Calculated properties

Crystal & Symmetry & Functional & Remark & Computed band gap [eV] \\
\hline
LaMnRuSi$_{2}$ & I$\bar{4}$m2, no. 119 & hybrid DFT (HSE06) & - & 0.00 \\
MnRuPt6 & C2/m & DFT (r2SCAN) & - & 0.00 \\
VOF$_{3}$ & P1, no. 1 & hybrid DFT (HSE06) & - & 4.88 \\
AgCr$_{2}$O$_{6}$ & P$\bar{1}$, no. 2 & hybrid DFT (HSE06) & - & 1.77 \\
W$_{4}$Cr & I4/m, no. 87 & DFT (r2SCAN) & - & 0.00 \\
RbPuGeS4 & P-1 & hybrid DFT (HSE06) & - & 2.88 \\
BaPt2P3 & P21/c & hybrid DFT (HSE06) & - & 0.47 \\
Pr(OH)$_{2}$Cl & P2$_{1}$/m, no. 11 & DFT (r2SCAN) & 4f levels left out & 5.46 \\